Simulation summary

GeIr (No. 62) | vdW-DF2 | average DOS within approximately ±0.2 eV of the Fermi level: 0.485 states/eV per atom | shear modulus (VRH average): 52.29 GPa | Young's modulus (Voigt–Reuss–Hill average): 136.0 GPa | ν (Hill average): 0.300 | v<sub>L</sub> (polycrystal): 3.873 km/s | transverse acoustic velocity v<sub>T</sub> in polycrystalline form: 2.069 km/s